Calculated properties

Formula  System  Theory  Remark  Result
clean W(110) surface  dichlorobis(cyclopentadienyl)hafnium adsorbed on a full inhibitor layer of aniline (bound by aniline → C6H6N* + ½ H2; 2.7 per nm²), 1.48 nm² of surface per supercell  transition-state theory on r2SCAN+rVV10  not checked against measurements; with estimated vibrations  activation energy of non-dissociative desorption at 250 °C (Arrhenius) 0.81 eV; log10(ν_des / s⁻¹) for desorption of the intact molecule at 250 °C 17.6; lg(k_des/s⁻¹), molecular desorption, T = 150 °C 8.0; lg(k_des/s⁻¹), molecular desorption, T = 250 °C 9.8; lg(k_des/s⁻¹), molecular desorption, T = 350 °C 11.1
a-SiO2 with a surface OH coverage of 4.1 per nm²  dicarbonyl(cyclopentadienyl)cobalt adsorbed on a full inhibitor layer of acetic acid (bound by AcOH + OH* → C2H3O2* + H2O; 3.4 per nm²), less one molecule per cell,, 1.45 nm² of surface per supercell  transition-state theory on HSE06-D3(BJ)//r2SCAN+rVV10  not checked against measurements; one patch of a glass that a learned potential made; the slab has a lower form; with estimated vibrations  activation energy of non-dissociative desorption at 250 °C (Arrhenius) 0.56 eV; lg(k_des/s⁻¹), molecular desorption, T = 150 °C 10.5; lg(k_des/s⁻¹), molecular desorption, T = 250 °C 11.8; lg(k_des/s⁻¹), molecular desorption, T = 350 °C 12.6
bare Ru(0001)  bis(ethylcyclopentadienyl)ruthenium adsorbed on a full inhibitor layer of phenylphosphonic acid (bound by PhPO3H2 → PC6H6O3* + ½ H2; 1.9 per nm²), 1.57 nm² cell  transition-state theory on optB88-vdW//r2SCAN+rVV10  not checked against measurements; with estimated vibrations  activation energy of non-dissociative desorption at 250 °C (Arrhenius) 1.14 eV; lg(k_des/s⁻¹), molecular desorption, T = 150 °C 4.7; lg(k_des/s⁻¹), molecular desorption, T = 250 °C 7.3; lg(k_des/s⁻¹), molecular desorption, T = 350 °C 9.0
amorphous HfO2 with 6.7 OH per nm²  dimethylbis(methylcyclopentadienyl)hafnium adsorbed on a full inhibitor layer of acetylacetone (enol) (bound by Hacac + OH* → C5H7O2* + H2O; 3.3 per nm²), 1.19 nm² cell  transition-state theory on HSE06-D3(BJ)//r2SCAN+rVV10  not checked against measurements; one patch of a glass that a learned potential made; with estimated vibrations  activation energy of non-dissociative desorption at 250 °C (Arrhenius) 0.66 eV; lg(k_des/s⁻¹), molecular desorption, T = 150 °C 10.4; lg(k_des/s⁻¹), molecular desorption, T = 250 °C 12.0; lg(k_des/s⁻¹), molecular desorption, T = 350 °C 13.0